Calculated properties

- BiIn2O4Sb [P2/m]: DFT-LDA (remark: doubtful: it includes the strain energy of another functional's geometry) ΔH_mix relative to InBiO2 (R-3m) and InSbO2 (R-3m) -2.000 meV atom⁻¹
- RuCoNi2 [R-3m]: PBEsol+SOC density of states N(E) averaged over approximately EF ± 0.2 eV 1.366 states/eV per atom, max. atomic spin moment ms 1.666 μB, maximum absolute local orbital moment 0.084 μB
- Ag3Ba4Pd [Pmm2], In at the Pd position (In(Pd)), 1 in every 4 substituted: HSE06 hybrid DFT density of states N(E) averaged over approximately EF ± 0.4 eV 0.604 states/eV per atom
- Al2EuGa2 [I4/mmm]: HSE06 hybrid DFT density of states N(E) averaged over approximately EF ± 0.4 eV 0.271 states/eV per atom, electron spin polarization in an energy window around EF 14.34 %, max. atomic spin moment ms 6.971 μB
- (110)-oriented Cs2S4Sn2Sr surface [C2/m], 7.9 Å thick layer: BLYP (remark: doubtful: it includes the strain energy of another functional's geometry) surface formation energy 0.10 J m⁻²
- FHK2 [P4/mmm], Cs at the K position (Cs(K)) (next to 4 F and 2 H), 1 in every 16 substituted: r2SCAN+D3(BJ) calculated largest energy gap near the Fermi level 4.161 eV, calculated highest occupied to lowest unoccupied eigenvalue gap 4.161 eV
- (11-20)-oriented BiCl6CoRb surface [P312], 6.7 Å thick layer: DFT (PBEsol) magnetic moment per atom 0.33 μ_B/atom
- Sc5ZrAu4 [P4/mmm]: SevenNet-l3i5 (machine-learned potential) C44 28.38 GPa, Voigt-Reuss-Hill Poisson ratio ν_VRH 0.388, longitudinal wave velocity of the polycrystalline aggregate 3.758 km/s, speed of sound (shear waves, polycrystal) 1.609 km/s, ΘD (elastic) 196.9 K